Formula  System  Theory  Remark  Bader charge of the Mg atom [e]  Total Bader charge of the ligands [e]  Outward displacement of the Mg atom [Å]  Length of the Mg atom's shortest bond to the surface [Å]  Number of the Mg atom's remaining bonds to the surface
MgCl₂ (101̄4) surface  top Mg atom (originally bonded to 5 Cl) carrying 2 NMe2 (the surface has 2 Cl fewer), surface area of 1.56 nm² per cell  r2SCAN+rVV10  -  1.72  -1.67  0.29  2.49  3
unpassivated MgO(100) surface  top Mg atom (originally bonded to 5 O) carrying 2 HCOO (the surface has 2 H on its O atoms), surface area of 1.41 nm² per cell  r2SCAN+rVV10  a state may be metastable  1.76  -1.78  1.02  1.97  2